Formula	Space group	Case	Functional	Remark	Result
β-Si3N4	P63/m	vacancy of N next to interstitial H, charge +1, spin 1/2, on the N site with 3 Si at a mean 1.73 Å, about Cs symmetry	DD-PBE0 on HSE06 geometries	this charge is never the stable one	combined contribution of all hydrogen atoms to the net spin magnetisation 0.21 electrons; combined contribution of all nitrogen atoms to the net spin magnetisation 0.29 electrons; combined contribution of all silicon atoms to the net spin magnetisation 0.49 electrons
m-HfO<sub>2</sub>	-	(H<sub>i</sub> + N<sub>O</sub>) complex, q = +1, S = 1/2, 3-fold coordinated O site with a mean Hf–O distance of 2.08 Å, approximate C1 symmetry	DD-PBE0 on HSE06 geometries	this charge is never the stable one	combined contribution of all hydrogen atoms to the net spin magnetisation 0.04 electrons; combined contribution of all hafnium atoms to the net spin magnetisation 0.01 electrons; combined contribution of all nitrogen atoms to the net spin magnetisation 0.71 electrons; combined contribution of all oxygen atoms to the net spin magnetisation 0.24 electrons